Na$_{2}$MgPb [Cmcm] was studied in r²SCAN, where its formation energy equals -0.18 eV/atom. Sr3RhO5 [Immm] was studied in r²SCAN, where its formation energy equals -2.36 eV/atom. MgZr$_{2}$SnO$_{6}$ [P2$_{1}$/c] was studied in r²SCAN+rVV10, where its net spin moment equals 0.00 Bohr magnetons per atom. Within r²SCAN, α-magnesium pyrophosphate is found to have a shear modulus μ of 68 GPa and a Young's modulus of elasticity of 171 GPa. Within r²SCAN, TiMo$_{4}$Ga$_{2}$ [Pmmm] is found to have a formation energy of -0.25 eV/atom. TaVWCrAgAl [P4mm] was studied in r²SCAN, where its average volume per atom equals 15.7 Å³/atom. ordered ScZr$_{4.5}$Ti$_{0.5}$B$_{12}$ [P6/mmm] was studied in r²SCAN, where its compression modulus equals 236 GPa. SbS$_{2}$ [C2/m] (without spin polarization) was studied in r²SCAN+rVV10, where its formation energy equals -0.16 eV/atom. Within r²SCAN, Ca$_{3}$Ru [Cmcm] is found to have a maximum local moment m$_{max}$ of 0.16 μ_B, a volume magnetization μ$_{0M}$ of 0.00 T, a Fermi-level spin polarization magnitude of 0.00 % and an energy change from FM to the most stable non-FM ordering of -37 meV per magnetic atom. HfNi$_{3}$ [P6$_{3}$/mmc] was studied in r²SCAN, where its theoretical density equals 11.70 g/cm³, its decomposition energy (negative if stable) equals 11 meV/atom, its cohesive energy equals 5.57 eV/atom and its density of states at the Fermi level equals 0.27 per eV per atom. vanadium dioxide(M2) [C2/m] was studied in r²SCAN+U, where its formation energy equals -2.46 eV/atom. As measured, V2O4 (alpha, P21/c) has a formation enthalpy of -1427.2 kJ/mol (298 K). Within r²SCAN+U, Cu$_{3}$VO$_{5}$ [P$\bar{1}$] is found to have a theoretical density of 4.96 g/cm³, a decomposition energy (negative if stable) of 41 meV/atom and a density of states at the Fermi level of 0.19 per eV per atom. ZnGa2O2 [Pbca] was studied in r²SCAN, where its theoretical density equals 4.83 g/cm³, its decomposition energy (negative if stable) equals 189 meV/atom and its cohesive energy equals 3.79 eV/atom. Mn$_{2}$GaC (10$\bar{1}$1) [P6$_{3}$/mmc] was studied in r²SCAN, where its surface formation energy equals 1.48 J/m2. Within r²SCAN, Sc$_{2}$GaN$_{3}$ [P3m1] (without spin polarization) is found to have an average volume per atom of 11.4 Å³/atom. AuSnF$_{3}$ [P3] was studied in r²SCAN+rVV10, where its calculated band gap E$_{g}$ equals 0.00 eV.